Calculated properties

YScIn2N4 [P4mm, tetragonal]
functional: r2SCAN
remark: doubtful
reciprocal of the direction-averaged inverse hole effective mass: 0.752 m_0

ScIn2N3 [Immm]
functional: SCAN+rVV10
reciprocal of the direction-averaged inverse hole effective mass: 0.445 m_0

SnPt2Se6 [P-31m, trigonal], nanosheet, 1 layer
functional: rev-vdW-DF2
remark: doubtful
reciprocal of the direction-averaged inverse hole effective mass: 0.678 m_0

TeSe2 [C2/m, monoclinic], nanosheet, 2 layers
functional: r2SCAN+D3(BJ)
remark: doubtful
reciprocal of the direction-averaged inverse hole effective mass: 0.296 m_0

BiSb3Se4Te2 [Cm, monoclinic]
functional: LDA
reciprocal of the direction-averaged inverse hole effective mass: 0.279 m_0

MgCd2Zn2Se5 [R3m, rhombohedral]
functional: PBEsol
reciprocal of the direction-averaged inverse hole effective mass: 0.273 m_0
Hill shear modulus: 18.62 GPa
Hill-averaged Young's modulus: 50.17 GPa
elastic stiffness constant C11: 83.42 GPa
elastic stiffness constant C12: 40.70 GPa

TlHgInBrCl5 [P1]
functional: PBEsol
reciprocal of the direction-averaged inverse hole effective mass: 0.869 m_0
Hill shear modulus: 5.29 GPa
Hill-averaged Young's modulus: 14.45 GPa
maximum zone-centre phonon frequency ω_max of the modelled cell: 255.5 cm^-1
mixing energy relative to TlHgInCl6 and TlHgInBr6 in the P312 structure: -0.748 meV atom⁻¹
VRH Poisson's ratio: 0.367

BiSbSeTe2 [Cm, monoclinic]
functional: vdW-DF
remark: doubtful: the gap is so narrow that the bands may be inverted
reciprocal of the direction-averaged inverse hole effective mass: 0.132 m_0

NiO2 [R-3m], sheet, 4 layers
functional: rVV10
remark: doubtful: two programs disagree under rVV10
reciprocal of the direction-averaged inverse hole effective mass: 3.006 m_0

LiScI4 [C2/m]
functional: rVV10
remark: doubtful
reciprocal of the direction-averaged inverse hole effective mass: 0.684 m_0

InAl3As2Sb2 [R3m]
functional: MS-PBEl
reciprocal of the direction-averaged inverse hole effective mass: 0.192 m_0

BaSe2S [P-42_1m, tetragonal]
functional: r2SCAN
remark: doubtful: two programs disagree under PBEsol
reciprocal of the direction-averaged inverse hole effective mass: 0.968 m_0

KNa3H4S4 [P1, triclinic]
functional: PBEsol
remark: doubtful
reciprocal of the direction-averaged inverse hole effective mass: 2.214 m_0

BaCaZnN2 [I4mm, tetragonal]
functional: HISS
remark: doubtful
reciprocal of the direction-averaged inverse hole effective mass: 0.742 m_0

RbGaF3 [P-1]
functional: LDA
remark: doubtful
reciprocal of the direction-averaged inverse hole effective mass: 5.209 m_0

CdZn2SeTe2 [I-4m2, tetragonal]
functional: LDA
reciprocal of the direction-averaged inverse hole effective mass: 0.130 m_0

W2VReTe8 [Imm2, orthorhombic]
functional: r2SCAN+rVV10
reciprocal of the direction-averaged inverse hole effective mass: 1.537 m_0

Mg4SiGeO8 [P3m1, trigonal]
functional: r2SCAN-L
reciprocal of the direction-averaged inverse hole effective mass: 3.645 m_0

Sc2TaNbO8 [Immm]
functional: PBEsol
reciprocal of the direction-averaged inverse hole effective mass: 2.087 m_0
Hill shear modulus: 93.97 GPa
Hill-averaged Young's modulus: 243.9 GPa
maximum zone-centre phonon frequency ω_max of the modelled cell: 806.3 cm^-1
VRH Poisson's ratio: 0.298
longitudinal sound velocity v_l (polycrystalline): 7.523 km/s

BaMgBi2O5 [Immm, orthorhombic]
functional: WC
reciprocal of the direction-averaged inverse hole effective mass: 0.772 m_0

Ga4NAs2Sb [Fmm2, orthorhombic]
functional: PBEsol
remark: doubtful: the gap is so narrow that the bands may be inverted
reciprocal of the direction-averaged inverse hole effective mass: 0.072 m_0

Rb2LiCoCl6 [P-3m1, trigonal]
functional: r2SCAN+rVV10
remark: doubtful
reciprocal of the direction-averaged inverse hole effective mass: 4.276 m_0

KRb3Li4Te4 [I4mm, tetragonal]
functional: r2SCAN
remark: doubtful
reciprocal of the direction-averaged inverse hole effective mass: 0.855 m_0

MgBe2Te3 [Cc, monoclinic]
functional: mBEEF
reciprocal of the direction-averaged inverse hole effective mass: 0.365 m_0

CuSbSF2 [Cmcm, orthorhombic]
functional: PBEsol
reciprocal of the direction-averaged inverse hole effective mass: 2.458 m_0
maximum zone-centre phonon frequency ω_max of the modelled cell: 459.2 cm^-1

SrCaNI [R-3m]
functional: PBEsol+D3(BJ)
reciprocal of the direction-averaged inverse hole effective mass: 3.631 m_0

MnBeTe2 [Cm]
functional: r2SCAN
remark: not the ground state
reciprocal of the direction-averaged inverse hole effective mass: 0.323 m_0
Hill shear modulus: 22.14 GPa
Hill-averaged Young's modulus: 57.75 GPa
largest on-site spin moment: 4.567 μB
VRH Poisson's ratio: 0.304
longitudinal sound velocity v_l (polycrystalline): 4.007 km/s

AlGa5Si6P6 [Cm]
functional: BEEF-vdW
reciprocal of the direction-averaged inverse hole effective mass: 0.274 m_0
mixing energy relative to AlSiP and GaSiP in the R3m structure: -2.668 meV atom⁻¹

KBaSb [P63/mmc]
functional: mTASK
reciprocal of the direction-averaged inverse hole effective mass: 0.282 m_0

CdSn5Se6 [C2/m, monoclinic]
functional: r2SCAN
remark: doubtful: the gap is so narrow that the bands may be inverted
reciprocal of the direction-averaged inverse hole effective mass: 0.157 m_0

CsKI2O6 [Pm, monoclinic]
functional: SOGGA
reciprocal of the direction-averaged inverse hole effective mass: 0.624 m_0
Hill shear modulus: 15.57 GPa
Hill-averaged Young's modulus: 38.86 GPa
maximum zone-centre phonon frequency ω_max of the modelled cell: 767.0 cm^-1
VRH Poisson's ratio: 0.248
longitudinal sound velocity v_l (polycrystalline): 3.114 km/s

ZnHfO3 [R-3]
functional: rMS-RPBEl
remark: doubtful
reciprocal of the direction-averaged inverse hole effective mass: 1.647 m_0